r2SCANh predicts that K2MgGe (Cmcm) has a calculated least direct gap of 0.81 eV, a calculated band gap with spin-orbit coupling of 0.46 eV, a density of 2.08 g/cm³ and an energy above competing phases of 52 meV/atom.
r2SCAN+rVV10 predicts that ordered Ga0.5Al1.5Te3 (P1) has a formation energy of -0.49 eV/atom.
r²SCAN gives CuN3W2 (P6_3/mmc) a volume of 10.8 Å³/atom.
r2SCANh predicts that Cu17Ge7Hg7PS32 (P-42m) has a volume of 19.5 Å³/atom.
derived from HSE06, and from the study of doping limits (r2SCAN, against HSE06's band edges) gives AsBrS2Zn4 (I-4) a span between the two doping limits of 0.70 eV.
r2SCAN+rVV10 gives the (001) facet of Mo8RuS15 (Cm) a surface energy of 0.22 J/m2.
r²SCAN predicts that C9Hf5Ta2W2 (P-3m1) has a magnetic moment of 0.00 μB/atom.
r²SCAN gives CoSb2Sc3 (Pnma) a bulk modulus of 82 GPa.
DD-RSH-CAM with spin-orbit coupling gives Cs2BaMgH6 (Fm-3m) a calculated excess of the least direct gap over the band gap by DD-RSH-CAM of 0.61 eV.
r2SCAN+rVV10 predicts that Al2CaSe4 (P-3m1) (element: Se) has an energy of a vacancy of Se in a face of 4.16 eV.
r²SCAN predicts that a neutral O-site vacancy (V_{O}) in AlCd2O6Ta (R3) has a change of the net moment by a vacancy of 0.00 μB.
r2SCAN+rVV10 gives MgPt3 (Pm-3m) a bulk modulus of 215 GPa.